Crystal	Symmetry	Case	Functional	Magnetic moment per atom [μ_B/atom]
Ag$_{3}$CoCu$_{2}$ (110) surface	C2/m	10.3 Å film	GGA-PBEsol	0.3